With r2SCAN+rVV10, we obtain for the 2D heterostructure WSeS/HfSe2 a binding energy of 15.6 meV/Å², a spacing of 3.42 Å and an interface dipole of -0.0168 eV. Calculations on the 2D heterostructure MoSTe/WSe2 with r2SCAN+rVV10 yield a binding energy of 17.9 meV/Å², a spacing of 3.74 Å and an interface dipole of -0.0718 eV. With r2SCAN+rVV10, we obtain for the 2D heterostructure BiTeCl/MoSi2N4 a binding energy of 13.6 meV/Å², a spacing of 3.23 Å and an interface dipole of 0.0304 eV. Calculations on the 2D heterostructure In2Se3-up/GaS with r2SCAN+rVV10 yield a binding energy of 12.1 meV/Å², a spacing of 3.65 Å and an interface dipole of 0.0933 eV. Calculations on the 2D heterostructure PtTe2/PtS2 with r2SCAN+rVV10 yield a binding energy of 14.8 meV/Å², a spacing of 3.54 Å and an interface dipole of -0.197 eV. Calculations on PtO2 on PtSe2 with r2SCAN+rVV10 yield a binding energy of 16.8 meV/Å², a spacing of 2.99 Å and an interface dipole of 0.261 eV. With r2SCAN+rVV10, we obtain for the 2D heterostructure PtTe2/PtSeTe a binding energy of 14.3 meV/Å², a spacing of 3.77 Å and an interface dipole of 0.0340 eV. Calculations on the 2D heterostructure ZrS3/TeO2 with r2SCAN+rVV10 yield a binding energy of 15.4 meV/Å², a spacing of 3.09 Å and an interface dipole of -0.0130 eV.